DFT results

Crystal; Space group; System; Functional; Distance between Mg and its 4 nearest Ge neighbours [Å]; Mg–Ge bond-stretching stiffness for each of the 4 Ge atoms closest to Mg [eV/Å²]
zinc-blende Ge0.5Si0.5; F-43m; magnesium-for-silicon substitution, ordered model, q = -2; DFT-r2SCAN; 2.50; 6.2
germanium; -; substitutional magnesium dopant, charge state -2; DFT-r2SCAN; 2.51; 6.3